First-principles data

Within r2SCAN+rVV10//rev-vdW-DF2, NiCl2 adsorbed on the mixed aluminum/nickel-terminated (110) face of NiAl already covered with 12.8 hydrogen atoms per square nanometer (slab area 0.94 × 10⁻¹⁴ cm² per cell) (remark: the same calculation in rev-vdW-DF2 missed its lab check on clean surfaces; the layer rearranges into a higher form than its reference, and a lower one may exist) is found to have an adsorption energy (negative if bound) of -2.75 eV and a change in adsorption energy from the clean surface (positive if weaker) of 0.01 eV.
Within optB88-vdW//rev-vdW-DF2, Sc(N(CH3)2)3 adsorbed on Al/Sc-terminated Al3Sc(111) precovered with 15.3 Al per nm² (slab area 2.03 × 10⁻¹⁴ cm² per cell) (remark: the same calculation in rev-vdW-DF2 missed its lab check on clean surfaces; the surface itself rearranges; an adsorbed state may be short-lived) is found to have an adsorption energy (negative if bound) of -4.89 eV and a change in adsorption energy from the clean surface (positive if weaker) of -1.96 eV.
HCOOH adsorbed on Mo(110) with a precoverage of 4.5 N(CH3)2 nm⁻² (slab area 1.12 × 10⁻¹⁴ cm² per cell) was studied in r2SCAN+rVV10//rev-vdW-DF2 (remark: the same calculation in rev-vdW-DF2 missed its lab check on clean surfaces; the layer rearranges into a higher form than its reference, and a lower one may exist), where its adsorption energy (negative if bound) equals -1.20 eV and its change in adsorption energy from the clean surface (positive if weaker) equals 0.74 eV.
CH3CH2OH/GaP(110) (bare surface) (coverage 0.80 × 10¹⁴ cm⁻², molecular state) was studied in HSE06-D3//r2SCAN+rVV10 (remark: the same calculation in r2SCAN+rVV10 missed its lab check), where its adsorption energy (negative if bound) equals -1.18 eV.